Calculated properties

the reaction NH2NH* → NH2* + NH* on Rh(100) was studied in rev-vdW-DF2 (remark: this method missed its lab check), where its activation barrier from the adsorbed reactant equals 0.54 eV.
Si$_{3}$H$_{8}$* → SiH$_{3}$SiH$_{2}$SiH$_{2}$* + H* on Si-terminated C54-TiSi$_{2}$(111) with 8.8 Br/nm² preadsorbed (supercell area of 1.36 nm²) was studied in optB88-vdW//rev-vdW-DF2 (remark: the same calculation in rev-vdW-DF2 missed its lab check on clean surfaces' barriers; the surface itself rearranges; the layer rearranges into a lower form than its reference; it may split as it lands; the layer has a lower arrangement that the search missed; counts from the reactant's rearranged layer; the top may be too high, as its layer is in a higher form than the reactant's; the search may have missed a lower arrangement of the layer; may include a further rebuilding of the surface; the layer is metastable), where its activation barrier from the adsorbed reactant equals 2.32 eV.
the reaction AlCl* → Al* + Cl* on Al/Rh-terminated RhAl(110) precovered with 4.9 AlCl per nm² (supercell area of 1.01 nm²) was studied in RPBE//rev-vdW-DF2 (remark: the barrier may be too high, as the path starts above the reactants' lowest state), where its activation barrier from the adsorbed reactant equals 1.84 eV and its energy of the transition state less that on the clean surface, both relative to the gas equals 1.06 eV.
adsorbed PH$_{3}$ → adsorbed PH$_{2}$ + adsorbed H on η2-CuAl(001) with Al/Cu termination, lattice axes labelled so that b < c < a was studied in optB88-vdW//rev-vdW-DF2 (remark: the same calculation in rev-vdW-DF2 missed its lab check), where its activation barrier from the adsorbed reactant equals 0.49 eV and its energy of the transition state relative to the gas-phase reactant equals -0.22 eV.
Within rev-vdW-DF2, the (CH3)2NNH2* → N(CH3)2* + NH2* elementary step on ruthenium (0001) with 1.9 1,3-cyclohexadiene molecules per square nanometre (1.59 nm² cell, chd: 1,3-cyclohexadiene) (remark: this method missed its lab check on clean surfaces' barriers) is found to have an activation barrier from the adsorbed reactant of 0.28 eV.
Within rev-vdW-DF2, the reaction Mo((CH3)3CN)2(N(CH3)2)2* → Mo((CH3)3CN)(N(CH3)2)2* + (CH3)3CN* on Mo(321) precovered with 16.2 B per nm² (1.67 nm² cell) (remark: this method missed its lab check on clean surfaces' barriers; an adsorbed state may be short-lived; the barrier may be far too high, as the path may not begin at the reactant's lowest pose; the surface itself rearranges; only an estimate, as no saddle converged) is found to have an activation barrier from the adsorbed reactant of 0.75 eV.
Within RPBE//rev-vdW-DF2, the reaction Co(acac)2* → Co(CH3C(O)CHC(CH2)O)(acac)* + H* on Si-terminated CoSi2(111) precovered with 4.7 I per nm² (1.49 nm² cell, acac: acetylacetonate) (remark: the layer rearranges into a higher form than its reference, and a lower one may exist; the reactant is unbound in this method, so this means little) is found to have an activation barrier from the adsorbed reactant of 2.46 eV.
the dissociation of adsorbed HfNBr into adsorbed HfBr and N on Hf/N-terminated HfN(100) was studied in optB88-vdW//rev-vdW-DF2 (remark: the same calculation in rev-vdW-DF2 missed its lab check), where its activation barrier from the adsorbed reactant equals 3.29 eV.
Within rev-vdW-DF2, the reaction AlH(CH3)2* → AlH(CH3)* + CH3* on Al-terminated θ-CuAl2(001) precovered with 3.8 (Cp) per nm² (supercell area of 1.83 nm²) (remark: this method missed its lab check on clean surfaces' barriers; the surface itself rearranges; an adsorbed state may be short-lived; the barrier may be far too high, as the path may not begin at the reactant's lowest pose; the saddle has no imaginary mode on a rigid slab; the layer rearranges into a higher form than its reference, and a lower one may exist; the search may have missed a lower arrangement of the layer) is found to have an activation barrier from the adsorbed reactant of 1.31 eV and a reverse activation barrier from the separately adsorbed products of 0.41 eV.
Within optB88-vdW//rev-vdW-DF2, dissociation of adsorbed SiBr$_{2}$I into SiBr$_{2}$* and I* on Si-terminated Mo$_{5}$Si$_{3}$(110) (remark: the same calculation in rev-vdW-DF2 missed its lab check; further bonds break past the saddle) is found to have an activation barrier from the adsorbed reactant of 0.16 eV.
the reaction SiH$_{3}$CH$_{3}$* → CH$_{3}$* + SiH$_{3}$* on Si-terminated tetragonal MoSi$_{2}$(112) precovered with 1.8 C$_{6}$H$_{6}$ per nm² (supercell area of 1.65 nm²) was studied in optB88-vdW//rev-vdW-DF2 (remark: the same calculation in rev-vdW-DF2 missed its lab check on clean surfaces' barriers), where its activation barrier from the adsorbed reactant equals 1.74 eV and its energy of the transition state relative to the gas-phase reactant equals 1.22 eV.
Within RPBE//rev-vdW-DF2, the reaction Ir(MeCp)(cod)* → Ir(cyclo[CCH2CH2CHCHCH2CH2CH])(MeCp)* + H* on Ir(111) precovered with 5.6 CO per nm² (1.61 nm² cell, cod: 1,5-cyclooctadiene) (remark: the reactant is unbound in this method, so this means little) is found to have an activation barrier from the adsorbed reactant of 1.50 eV.
Within rev-vdW-DF2, CCHCC* dissociation into CCHC* and C* on Si-terminated HfSi(210), cell axes b < c < a (remark: this method missed its lab check) is found to have an activation barrier from the adsorbed reactant of 1.27 eV.
the surface dissociation step CH$_{2}$CCHC* + * → CHCCHC* + H* on Al/Ru-terminated RuAl(110) was studied in r²SCAN+rVV10//rev-vdW-DF2 (remark: the same calculation in rev-vdW-DF2 missed its lab check; the slab's lower magnetic state isn't used), where its activation barrier from the adsorbed reactant equals 0.40 eV.
Within RPBE//rev-vdW-DF2, the reaction HF* → F* + H* on Si-terminated PtSi(011) (axes b < a < c) precovered with 5.7 F per nm² (1.58 nm² cell) (remark: the surface itself rearranges; the layer rearranges into a lower form than its reference; counts from the reactant's rearranged layer; the top may be too high, as its layer is in a higher form than the reactant's) is found to have an activation barrier from the adsorbed reactant of 1.31 eV.
the reaction Ni(iPr-amd)2* → Ni(CH3CH(CH3)NC(CH2)NCH(CH3)CH3)(iPr-amd)* + H* on Ni/Si-terminated NiSi(111) precovered with 7.8 Ni per nm² (1.54 nm² cell, iPr-amd: N,N'-diisopropylacetamidinate) was studied in RPBE//rev-vdW-DF2 (remark: the surface itself rearranges; close to its periodic image, so may depend on the cell's size), where its activation barrier from the adsorbed reactant equals 0.85 eV and its energy of the transition state relative to the gas-phase reactant equals 0.33 eV.
Within optB88-vdW//rev-vdW-DF2, the reaction Ni(tmeda)Cl2* → Ni(tmeda)Cl* + Cl* on Al-terminated NiAl(100) (tmeda: tetramethylethylenediamine) (remark: the same calculation in rev-vdW-DF2 missed its lab check; it probably has a faster way to split) is found to have an activation barrier from the adsorbed reactant of 0.09 eV and an energy of the transition state relative to the gas-phase reactant of -5.22 eV.
Within optB88-vdW//rev-vdW-DF2, the reaction SiBr3N(CH3)2* → N(CH3)2* + SiBr3* on Si-terminated ZrSi2(021) (axes c < a < b) (remark: the same calculation in rev-vdW-DF2 missed its lab check; only an estimate, as no saddle converged) is found to have an activation barrier from the adsorbed reactant of 1.10 eV and an energy of the transition state relative to the gas-phase reactant of 0.19 eV.
the reaction IrCl3* → IrCl2* + Cl* on Si-terminated IrSi(011) (axes b < a < c) precovered with 19.1 Ir per nm² (1.57 nm² cell) was studied in optB88-vdW//rev-vdW-DF2 (remark: the same calculation in rev-vdW-DF2 missed its lab check on clean surfaces' barriers; the surface itself rearranges; an adsorbed state may be short-lived; it may split as it lands), where its activation barrier from the adsorbed reactant equals 0.12 eV.
the reaction Ni(CH2CHCH2)(Cp)* → Ni(Cp)* + CH2CHCH2* on Ni-terminated δ-Ni2Si(100) (axes b < a < c) precovered with 2.9 N(CH3)2 per nm² (supercell area of 1.05 nm²) was studied in r²SCAN+rVV10//rev-vdW-DF2 (remark: the same calculation in rev-vdW-DF2 missed its lab check on clean surfaces' barriers; the layer rearranges into a higher form than its reference, and a lower one may exist; an adsorbate's ring lies on the surface, and has nearly left its metal; the surface itself rearranges), where its activation barrier from the adsorbed reactant equals 0.82 eV.
Within rev-vdW-DF2, the reaction Al(iPr-amd)(CH3)* → Al(iPr-amd)* + CH3* on Co(0001) (iPr-amd: N,N'-diisopropylacetamidinate) (remark: this method missed its lab check) is found to have an activation barrier from the adsorbed reactant of 1.50 eV.
the reaction SiHCl3* → SiCl3* + H* on Si-terminated Mo3Si(110) precovered with 8.9 Cl per nm² (1.35 nm² cell) was studied in r²SCAN+rVV10//rev-vdW-DF2 (remark: the same calculation in rev-vdW-DF2 missed its lab check on clean surfaces' barriers; the layer rearranges into a higher form than its reference, and a lower one may exist; DFT didn't follow the whole path), where its activation barrier from the adsorbed reactant equals 2.80 eV and its energy of the transition state relative to the gas-phase reactant equals 2.40 eV.
the reaction SiHCl3* → SiCl3* + H* on Si-terminated NiSi2(111) precovered with 7.8 CO per nm² (1.15 nm² cell) was studied in r²SCAN+rVV10//rev-vdW-DF2 (remark: the same calculation in rev-vdW-DF2 missed its lab check on clean surfaces' barriers; the surface itself rearranges; the layer rearranges into a lower form than its reference; the layer has a lower arrangement that the search missed; counts from the reactant's rearranged layer; the top may be too high, as its layer is in a higher form than the reactant's; the layer is metastable; only an estimate, as no saddle converged), where its activation barrier from the adsorbed reactant equals 1.71 eV.
the reaction CH3C(CH3)CH3* → CH3C(CH2)CH3* + H* on Si-terminated tetragonal WSi2(112) precovered with 14.5 Si per nm² (1.24 nm² cell) was studied in rev-vdW-DF2 (remark: this method missed its lab check on clean surfaces' barriers; the surface itself rearranges; the layer rearranges into a lower form than its reference; an adsorbed state may be short-lived; the search may have missed a lower arrangement of the layer), where its activation barrier from the adsorbed reactant equals 1.75 eV.
the reaction Si$_{3}$H$_{8}$* → SiH$_{3}$SiH$_{2}$SiH$_{2}$* + H* on Ru/Si-terminated CsCl-type RuSi(110) precovered with 14.4 Si per nm² (supercell area of 0.97 nm²) was studied in optB88-vdW//rev-vdW-DF2 (remark: the same calculation in rev-vdW-DF2 missed its lab check on clean surfaces' barriers), where its activation barrier from the adsorbed reactant equals 0.77 eV and its energy of the transition state relative to the gas-phase reactant equals 0.12 eV.
the loss of one O atom from adsorbed WOI$_{3}$ to the W(110) surface, leaving WI$_{3}$* and O* was studied in rev-vdW-DF2 (remark: this method missed its lab check; further bonds break past the saddle), where its activation barrier from the adsorbed reactant equals 0.18 eV.
Within rev-vdW-DF2, the dissociation of adsorbed H$_{2}$ into 2 adsorbed H on Al-terminated Al$_{3}$Ta(110) precovered with Cl at 8.6 atoms/nm² (supercell area of 1.4 nm²) (remark: this method missed its lab check on clean surfaces' barriers; the surface itself rearranges; the layer has a lower arrangement that the search missed; may include a further rebuilding of the surface; the saddle is mainly another motion than the bond's breaking) is found to have an activation barrier from the adsorbed reactant of 0.79 eV.
Within rev-vdW-DF2, the reaction Al(C$_{2}$H$_{5}$)$_{3}$* → Al(C$_{2}$H$_{5}$)$_{2}$* + C$_{2}$H$_{5}$* on the Al/Ir termination of IrAl(110) precovered by C$_{2}$H$_{5}$ at 3.9 per nm² (supercell area of 1.02 nm²) (remark: this method missed its lab check on clean surfaces' barriers; an adsorbed state may be short-lived; it may split as it lands) is found to have an activation barrier from the adsorbed reactant of 0.18 eV.
Within r²SCAN+rVV10//rev-vdW-DF2, CoCl$_{2}$* → CoCl* + Cl* on Al-precovered Al/Co-terminated CoAl(110) (14.3 Al/nm²) (supercell area of 0.91 nm²) (remark: the same calculation in rev-vdW-DF2 missed its lab check on clean surfaces' barriers; an adsorbed state may be short-lived; it may split as it lands; the slab's lower magnetic state isn't used; may be off by tenths of an eV, from the treatment of spin) is found to have an activation barrier from the adsorbed reactant of 0.46 eV.
the reaction CH3CH2I* → C2H5* + I* on Cu(111) was studied in RPBE//rev-vdW-DF2 (remark: a structure isn't fully relaxed; the reactant is unbound in this method, so this means little), where its activation barrier from the adsorbed reactant equals 0.51 eV.
the reaction Nb(CH3)3Cl2* → Nb(CH3)3Cl* + Cl* on Si-terminated NbSi2(10-12) precovered with 7.8 Cl per nm² (1.53 nm² cell) was studied in rev-vdW-DF2 (remark: this method missed its lab check on clean surfaces' barriers; the surface itself rearranges; an adsorbed state may be short-lived; the layer has a lower arrangement that the search missed; the layer rearranges into a higher form than its reference, and a lower one may exist), where its activation barrier from the adsorbed reactant equals 3.35 eV.